Calculated properties

| Formula | System | Method | Remark | Transition-state energy relative to the isolated neutral dangling bond, gas-phase H<sub>2</sub> and a hole at the Ge valence-band maximum [eV] |
|---|---|---|---|---|
| a Ge dangling bond (backed by three Ge) near the interface of GeO2 on Ge(001) | 1.5 Å into the Ge from interface 2, total charge +1, reaction: Ge-H + H in a bond of the channel → bare Ge + H2 | HISS | one path at one site in one model; an end point may not be fully relaxed; more than one step, with one saddle converged; not checked against measurements | 1.00 |